Computed values

Crystal, Space group, Case, Functional, Remark, Result
clean β-Si₃N₄(0001) surface, -, "surface Si atom (bonded to 3 N, and to O of the adsorbate; 0.3 Å below the adsorbate-free surface's top heavy atom; Si-N 1.69 to 1.78 Å, Si-adsorbate O 1.68 Å) beside intact adsorbed Mo(CO)6, coverage 0.67 per nm²", HSE06 ΔSCF on r²SCAN+rVV10 geometries, "its lab check passed, but had no case like this; the surface is metastable, as it has a lower form; at best metastable, as a reacted form is lower", "Si 2p3/2 BE (vs. E_vac of the adsorbate-free surface, one-point calibration to experiment) 107.99 eV; binding energy offset of the silicon 2p3/2 photoemission peak from the substrate's own peak 1.17 eV"
1T-HfS₂, P3̄m1, Re_Hf, r²SCAN+rVV10, -, Bader charge on Re for defect charge state q = +2 1.49 e; Bader charge on Re for defect charge state q = +1 1.47 e; Bader charge on Re for defect charge state q = 0 1.39 e; Bader charge on Re for defect charge state q = -1 1.21 e; Bader charge on Re for defect charge state q = -2 1.03 e; Bader charge on Re for defect charge state q = -3 0.89 e
"Si0.5Ge0.5(100)-(2×1), with one H on each dimer atom", -, "etch step (*Si)Ge(OH)3 + H2O(g) + H2O(g) → *SiH + Ge(OH)4(g) + H2O(g) (H2O breaking the last Ge-Si back bond, with a second H2O as the proton's relay; once the site has reacted with 2 H2O), at the Ge that starts bonded to O at 1.78, O at 1.79, O at 1.80 and Si at 2.40 Å, whose 2.40 Å bond breaks, 1.22 nm² cell", r²SCAN+rVV10, may include the relief of strain in an etched pit; one random arrangement of the alloy, newly formed Si–H bond distance in the product state 1.49 Å
clean Si(100) surface with the p(2×2) buckled-dimer reconstruction, -, "one impact of a neutral 50 eV Ar atom, incident at 30° from the normal, on a line that passes 0.69 Å from Si at the top and 1.27 Å from Si 1.4 Å below the top, slab at 0 K", r²SCAN molecular dynamics, "not checked against measurements; not converged with the k-mesh; one trajectory, not a mean", count of broken slab bonds among the remaining atoms after relaxation 18; count of newly formed bonds among the remaining slab atoms after relaxation 23
elementary step SiICH₂CHCH₂* → CH₂CHCH₂* + SiI* on CoSi₂(110) with mixed Co/Si termination, -, -, RPBE//rev-vdW-DF2, the surface itself rearranges, "forward barrier Ea,fwd, referenced to the adsorbed reactant 0.95 eV"
"loss of one H atom from adsorbed CH₃C(O)CHCHCHCH to the Pt(111) surface, leaving CH₂C(O)CHCHCHCH* and H*", -, -, rev-vdW-DF2, -, "length of the breaking C-H bond in the transition state 1.50 Å; ν_imag of the transition state (magnitude, slab frozen) 829 cm⁻¹; transition-state net Bader charge of the adsorbate 0.09 e; ΔZPE‡ (forward) -0.14 eV"
"I adsorbed on clean Al(100), coverage 3.1 nm⁻²", -, "reaction I(g) → I(surface), 1.27 nm² cell", rev-vdW-DF2//r²SCAN+rVV10, "r2SCAN+rVV10 missed its lab check; a rebuilt layer, which a real surface needn't reach", average reaction energy from zero to this coverage -2.54 eV
protonolysis reaction TaI₅(g) + HBr(g) → TaBrI₄(g) + HI(g), -, -, PW6B95-D3(BJ)//ωB97X-D3(BJ), the same calculation in ωB97M-V missed its lab check on transition metals' reaction enthalpies, enthalpy change of the reaction at 298 K -10.6 kJ/mol
Al(C₂H₅)₃* → Al(C₂H₅)₂* + C₂H₅* on hfac-precovered (2.2 nm⁻²) Al-terminated θ-CuAl₂(001), -, "1.83 nm² cell, hfac: hexafluoroacetylacetonate", harmonic transition-state theory on RPBE//rev-vdW-DF2, "the layer rearranges into a lower form than its reference; the barrier may be too high, as the path starts above the reactants' lowest state; the surface itself rearranges; counts from the reactant's rearranged layer; the top may be too high, as its layer is in a higher form than the reactant's; the search may have missed a lower arrangement of the layer; only an estimate, as no saddle converged; may be too fast, as any rise to the separated fragments isn't counted; the reactant is unbound in this method, so this means little", log₁₀ of the forward rate constant kf (s⁻¹) at 200 °C 6.1; log₁₀ of the forward rate constant kf (s⁻¹) at 300 °C 6.9; log₁₀ of the forward rate constant kf (s⁻¹) at 400 °C 7.5
monoclinic HfO2(001) on amorphous SiO2, -, O atom (bonded to 1 Si at 1.62 Å and 1 Hf at 1.97 Å with an angle of 105°; 3.2 Å from the defect's centre; 0.4 Å into the amorphous SiO2 from the interface) at an O vacancy with 2 Al in place of 2 Hf beside it (charge -2; 1.3 Å into the monoclinic HfO2 from the interface) in a stack, PBEsol ΔSCF on HSE06 geometries, atoms' shifts narrowly missed their lab check; one small model of the interface; includes a wider rearrangement of the stack; includes this model's interface dipole, "O 1s XPS chemical shift from the mean line inside the monoclinic HfO₂ layer of the defect-free stack -1.10 eV; O 1s core-level shift in the initial-state approximation, referenced to the average over interior sites of defect-free m-HfO₂ -1.73 eV; core-hole screening contribution to the O 1s binding energy shift, referenced to the average over interior sites of defect-free m-HfO₂ 0.63 eV"
RuAl, Pm3̄m, "K diffusion by exchange with a vacancy, on Ru's site, paired with a vacancy of Ru", DFT-r2SCAN, -, Bader charge of K in the lowest-energy configuration 0.48 e; μ(K) in the lowest-energy state 0 μB; relaxation volume in the lowest-energy state 14.1 Å^3; nearest potassium-aluminum separation in the lowest-energy state 2.73 Å; nearest potassium-ruthenium separation in the lowest-energy state 2.98 Å
otherwise adsorbate-free AlN(101̄0), -, "reaction N2H4(g) + H* → N2H3* + H2(g) (exchange with a surface group; the molecule's H atom bonds to the surface group's H atom, and the rest of the molecule stays on the surface) at a surface Al atom, 1.23 nm² cell", r²SCAN+rVV10, "its k-points omit Γ, so the gap may be too wide", computed energy gap of the unreacted thin slab including surface states 3.32 eV; computed thin-slab band gap including surface states after the reaction and removal of any gaseous product 3.02 eV